ZnO (zinc monoxide), N interstitial (N_i), q = +1, spin state 2S = 2; DFT-PBEsol (remark: from a small supercell, whose images affect the defect strongly); smallest eigenvalue of the on-site force-constant matrix of N 1.8 eV/Å²; middle eigenvalue of the on-site force-constant matrix of N 10.7 eV/Å²; largest eigenvalue of the on-site force-constant matrix of N 54.4 eV/Å²
wurtzite beryllium monoxide, N interstitial (N_i), in the q = -1 charge state; DFT-HSE06; smallest eigenvalue of the on-site force-constant matrix of N 19.3 eV/Å²; middle eigenvalue of the on-site force-constant matrix of N 36.6 eV/Å²; largest eigenvalue of the on-site force-constant matrix of N 53.7 eV/Å²